Simulation summary

monoclinic FrPbSb (space group C2/m) was studied in r2SCAN+rVV10, where its mean Bader basin volume (Fr) equals 44.8 Å³, its mean Bader basin volume (Pb) equals 37.9 Å³ and its mean Bader basin volume (Sb) equals 46.0 Å³.